At the optB88-vdW//rev-vdW-DF2 level, the reaction Rh(Me-amd)(CO)2* + H* → Rh(CO)2* + HMe-amd* on Rh(111) precovered with 10.2 H per nm² (1.57 nm² cell, HMe-amd: N,N'-dimethylacetamidine, Me-amd: N,N'-dimethylacetamidinate) (remark: the same calculation in rev-vdW-DF2 missed its lab check on clean surfaces' barriers; a ligand is bound by another atom than usual; the barrier may be far too high, as the path may not begin at the reactant's lowest pose; DFT didn't follow the whole path) shows a transition-state energy relative to the separately adsorbed reactants of 0.94 eV.